- Co5Ga6Ru (space group Cmmm): r2SCAN computed bandgap 0.00 eV
- AsMg2P3Si2 (space group C2): GW (G0W0@r2SCAN) computed bandgap 2.28 eV
- NpO8PoV2 (space group Imm2): HSE06 computed bandgap 0.52 eV
- NiPt6Rh2 (space group C2/m): HSE06 computed bandgap 0.00 eV
- GaNi2SbZr2 (space group I-42d): HSE06 computed bandgap 0.70 eV
- InGaAs2 (space group I-42d): HSE06 computed bandgap 0.86 eV; vs lab value: Ga0.5In0.5As (alloy, F-43m): band gap = 0.75 eV
- Cu3DyO8Pb2Sr2 (space group P4/mmm): r2SCAN+U (remark: 4f levels left out) computed bandgap 1.05 eV
- Ge2O6SnZn (space group C2/c): HSE06 computed bandgap 3.32 eV